Simulation summary

orthorhombic W3In2O12 (ε_biax = -1.5% in the (001) plane) was studied in r²SCAN+D3(BJ)+SOC, where its ΔE vs. the undeformed cell equals 1.612 meV/atom and its ⟨σ_∥⟩ (tension positive) equals -0.956 GPa. Mo3W2Ta3 (space group Immm, No. 71) (+0.8% [010] uniaxial strain) was studied in MACE-MPA-0 (machine-learned potential), where its ΔE vs. the undeformed cell equals 0.870 meV/atom and its uniaxial stress (+ tensile, − compressive) equals 2.098 GPa. TiZrO4 (space group P2_1, No. 4) (+3.38% shear deformation between [010] and [001]) was studied in PET-OMAD-S (machine-learned potential), where its ΔE vs. the undeformed cell equals 2.926 meV/atom and its stress in shear equals 2.756 GPa. SnGe5Pb2 (space group Pmm2, No. 25) (-1.5% [001] uniaxial strain) was studied in MACE-MPA-0 (machine-learned potential), where its ΔE vs. the undeformed cell equals 0.553 meV/atom and its uniaxial stress (+ tensile, − compressive) equals -0.399 GPa. Within DFT-PBEsol, TiWSr2O6 (space group C2/m, No. 12) (uniaxial ε_[100] = -2.4%, ε_⊥ = 0) (remark: doubtful) is found to have a ΔE vs. the undeformed cell of 7.063 meV/atom. Within EAM (force field), CoNiCu3 (space group Imm2) (+5.4% shear strain between [001] and [010]) is found to have a ΔE vs. the undeformed cell of 10.00 meV/atom and a stress in shear of 5.115 GPa. ZnFeMnMo (space group F-43m, No. 216) (ε_biax = -4.5% in the (001) plane) was studied in DFT-PBEsol (remark: doubtful), where its ΔE vs. the undeformed cell equals 27.90 meV/atom and its ⟨σ_∥⟩ (tension positive) equals 0.409 GPa. Cu5NiPt4 (space group P4/mmm, No. 123) (ε_biax = -1% in the (001) plane) was studied in DFT (r2SCAN), where its ΔE vs. the undeformed cell equals 1.297 meV/atom and its ⟨σ_∥⟩ (tension positive) equals -1.344 GPa. PdCs2S2 (space group Cmc2_1, No. 36) (ε_biax = -3.6% in the (100) plane) was studied in DFT-PBEsol (remark: doubtful: two programs disagree under PBEsol), where its ΔE vs. the undeformed cell equals 16.99 meV/atom. KCO2H (space group Cmcm, No. 63) (+2% biaxial strain in (100), no Poisson relaxation) was studied in PET-OMat-S (machine-learned potential), where its ΔE vs. the undeformed cell equals 1.364 meV/atom and its ⟨σ_∥⟩ (tension positive) equals 0.711 GPa. Within r²SCAN+D3(BJ), Mo3S4Te2 (space group P3m1, No. 156) (-3% biaxial strain in (0001), no Poisson relaxation) is found to have a ΔE vs. the undeformed cell of 30.85 meV/atom and a ⟨σ_∥⟩ (tension positive) of -8.271 GPa. TaCa3O6 (space group C2/m, No. 12) (ε_biax = +3% in the (100) plane) was studied in MACE-MPA-0 (machine-learned potential), where its ΔE vs. the undeformed cell equals 14.21 meV/atom and its ⟨σ_∥⟩ (tension positive) equals 5.254 GPa. GaCoNi2O6 (space group R3, No. 146) (ε_biax = +1% in the (0001) plane) was studied in MACE-MPA-0 (machine-learned potential), where its ΔE vs. the undeformed cell equals 1.811 meV/atom and its ⟨σ_∥⟩ (tension positive) equals 2.990 GPa. SrHg4As2 (space group R-3m, No. 166) (-1.6% [11-20] uniaxial strain) was studied in PET-OMAD-S (machine-learned potential), where its ΔE vs. the undeformed cell equals -0.464 meV/atom and its uniaxial stress (+ tensile, − compressive) equals 0.398 GPa. A 2D sheet of BiInSnTe4 (uniaxial strain ε_xx = +1%, x ∥ shortest lattice vector) was studied in AM05, where its ΔE vs. the undeformed cell equals 0.290 meV/atom and its σ_2D (uniaxial, tensile positive) equals 0.510 N/m. Fe6MoTi5 (space group Immm, No. 71) (+3.6% [100] uniaxial strain) was studied in SevenNet-0 (machine-learned potential) (remark: doubtful: it relaxed to a cell whose proportions differ from the given one's by over 8%), where its ΔE vs. the undeformed cell equals 6.993 meV/atom and its uniaxial stress (+ tensile, − compressive) equals 5.647 GPa. Within PET-MAD-S 1.6 (machine-learned potential), AlGa3N4 (space group P3m1, No. 156) (uniaxial ε_[0001] = +1.6%, ε_⊥ = 0) is found to have a ΔE vs. the undeformed cell of 3.443 meV/atom and a uniaxial stress (+ tensile, − compressive) of 6.048 GPa. Within PET-OMat-S (machine-learned potential), NiPd2Ti5Si8 (space group Pm, No. 6) (ε_biax = -1% in the (001) plane) is found to have a ΔE vs. the undeformed cell of 2.185 meV/atom and a ⟨σ_∥⟩ (tension positive) of -2.398 GPa. Within PET-OMat-S (machine-learned potential), CaLa2RhO6 (space group R-3) (-2.25% biaxial strain in the (0001) plane, other dimensions held) is found to have a ΔE vs. the undeformed cell of 13.36 meV/atom and a ⟨σ_∥⟩ (tension positive) of -7.197 GPa. Within PET-MAD-S 1.6 (machine-learned potential), Zn2PdAgTi8 (space group I4/mmm, No. 139) (+0.5% [001] uniaxial strain) (remark: doubtful: it relaxed to a cell whose proportions differ from the given one's by over 8%) is found to have a ΔE vs. the undeformed cell of 0.099 meV/atom and a uniaxial stress (+ tensile, − compressive) of 0.257 GPa. HgCdSeTe (space group P3m1) (+2.4% uniaxial strain along [1-100], other dimensions held) was studied in DFT-PBEsol, where its ΔE vs. the undeformed cell equals 3.188 meV/atom and its uniaxial stress (+ tensile, − compressive) equals 1.474 GPa. chalcopyrite ZnSiAs2 (uniaxial ε_[001] = +3.6%, ε_⊥ = 0) was studied in PET-MAD-S 1.6 (machine-learned potential), where its ΔE vs. the undeformed cell equals 9.052 meV/atom and its uniaxial stress (+ tensile, − compressive) equals 3.698 GPa. ScYN2 (space group C2/m, No. 12) (-4.5% [010] uniaxial strain) was studied in DFT (r2SCAN), where its ΔE vs. the undeformed cell equals 30.42 meV/atom and its uniaxial stress (+ tensile, − compressive) equals -16.69 GPa. CuHg2AlSe4 (space group Cm) (+2% uniaxial strain along [001], other dimensions held) was studied in DFT (r2SCAN), where its ΔE vs. the undeformed cell equals 1.028 meV/atom and its uniaxial stress (+ tensile, − compressive) equals 0.296 GPa.